Computed values

We ran r2SCAN+rVV10 on C₃₀H₂₈CuN₈O₆S₂ (P-1) and found that its shear modulus is 4.2 GPa, its Young's modulus is 11.2 GPa, its Poisson's ratio ν is 0.35, its mass per unit volume is 1.59 g/cc, its bulk modulus under hydrostatic loading is 11.5 GPa and its universal elastic anisotropy (AU) is 2.4. When K2PtH4 (P42/mnm) is calculated with DFT-r2SCAN, the formation energy is -0.49 eV atom⁻¹. When Zn₃Ag₂Mg₂ (C2/m) is calculated with DFT-r2SCAN, the absorptive part of the interband relative permittivity at 3 eV is 11 and the absorptive part of the interband relative permittivity at 5 eV is 1.9. We ran r2SCAN+rVV10 on NaRbSiS₃ (P-1) and found that its EFG Vzz (Rb) is -2.40 ×10²¹ V/m², its Rb-site field-gradient asymmetry parameter is 0.41, its absolute value of eQV_zz/h at the rubidium nucleus is 7.76 MHz, its highest-frequency Rb NQR line is 3.99 MHz, its EFG Vzz (Na) is 0.29 ×10²¹ V/m² and its Na-site field-gradient asymmetry parameter is 0.90. We ran DFT-r2SCAN on NbNiGa (P63/mmc) and found that its mean atoms-in-molecules (AIM) charge on Nb is 0.99 e, its mean atoms-in-molecules (AIM) charge on Ni is -0.66 e and its mean atoms-in-molecules (AIM) charge on Ga is -0.32 e. When Co2Cu (P-3m1) is calculated with DFT-r2SCAN, the perceptual lightness L* is 84, the colour parameter a* is 1, the b* value is 6 and the CIELAB chroma C* is 6. We ran DFT-r2SCAN on ZnRh₁₄Ni (Amm2) and found that its formation energy is -0.01 eV atom⁻¹. We ran DFT-r2SCAN on Rh₅HfSc₂Si₂ (P4/mbm) and found that its calculated band gap with SOC is 0.00 eV.